β-Si3N4(0001) with 6.0 OH and 6.0 NH per nm², etch step (*N)2(*NH)SiF + HF(g) → (*N)2SiF2···*NH2 (HF adding across the Si-N back bond (to *NH)), 1.50 nm² cell by transition-state theory on r2SCAN+rVV10 (remark: this method missed its lab check on barriers; the surface is metastable, as it has a lower form) -> log₁₀ of the barrier-crossing rate (s⁻¹ per free site) from the gas phase at 25 °C and 1 Torr -9.8, log₁₀ of the barrier-crossing rate (s⁻¹ per free site) from the gas phase at 250 °C and 1 Torr -4.6, log₁₀ of the barrier-crossing rate (s⁻¹ per free site) from the gas phase at 600 °C and 1 Torr -1.8, common logarithm of the rate coefficient in s⁻¹ for crossing the barrier from the adsorbed state at 25 °C -7.4, common logarithm of the rate coefficient in s⁻¹ for crossing the barrier from the adsorbed state at 250 °C 1.0, common logarithm of the rate coefficient in s⁻¹ for crossing the barrier from the adsorbed state at 600 °C 5.4
fluorinated α-Al2O3(0001), θ(F) = 15.3 nm⁻², ligand transfer F* + BCl3 → Cl* + BFCl2, which hands Cl to a top Al atom (originally bonded to 3 O and 3 F), 1.37 nm² cell by transition-state theory on r2SCAN+rVV10 (remark: this method missed its lab check on barriers; a surface atom is also pulled from its site) -> log10 r (r in s⁻¹ per free site) from the gas phase at 1 Torr, 150 °C -27.8, log10 r (r in s⁻¹ per free site) from the gas phase at 1 Torr, 250 °C -22.1, log10 r (r in s⁻¹ per free site) from the gas phase at 1 Torr, 350 °C -18.2, log10 of the unimolecular rate constant in s⁻¹ at 150 °C, adsorbed state to transition state -20.1, log10 of the unimolecular rate constant in s⁻¹ at 250 °C, adsorbed state to transition state -13.9, log10 of the unimolecular rate constant in s⁻¹ at 350 °C, adsorbed state to transition state -9.8
OH-terminated SiO2(101) (α-cristobalite, single silanols, 4.9 OH nm⁻²), etch step (*O)3Si(CH3) + H2O(g) → (*O)3Si(OH) + CH4(g) (H2O replacing CH3), 1.63 nm² cell by transition-state theory on HSE06-D3(BJ)//r2SCAN+rVV10 with a ωB97M-V cluster correction (remark: r2SCAN+rVV10 missed its lab check on barriers) -> log₁₀ of the barrier-crossing rate (s⁻¹ per free site) from the gas phase at 250 °C and 1 Torr -15.0, log₁₀ of the barrier-crossing rate (s⁻¹ per free site) from the gas phase at 600 °C and 1 Torr -8.2, common logarithm of the rate coefficient in s⁻¹ for crossing the barrier from the adsorbed state at 25 °C -27.8, common logarithm of the rate coefficient in s⁻¹ for crossing the barrier from the adsorbed state at 250 °C -10.7, common logarithm of the rate coefficient in s⁻¹ for crossing the barrier from the adsorbed state at 600 °C -1.6
H-covered Si(110) surface, apart from the reacting sites, reaction SiH3Cl(g) → SiH2Cl* + H* (dissociative adsorption) at two bonded surface atoms (bare Si and bare Si), 1.25 nm² cell by transition-state theory on HSE06-D3(BJ)//r2SCAN+rVV10 with a CCSD(T) cluster correction (remark: r2SCAN+rVV10 missed its lab check on barriers) -> log10 r (r in s⁻¹ per free site), from the gas phase at 1 Torr and 400 °C 1.6, log10 r (r in s⁻¹ per free site), from the gas phase at 1 Torr and 600 °C 1.6, log10 r (r in s⁻¹ per free site), from the gas phase at 1 Torr and 800 °C 1.6, log10 r (r in s⁻¹ per free site), from the gas phase at 1 Torr and 1000 °C 1.7, log10 of the rate coefficient in s⁻¹ for crossing the barrier out of the adsorbed state at 400 °C 9.9, log10 of the rate coefficient in s⁻¹ for crossing the barrier out of the adsorbed state at 600 °C 10.4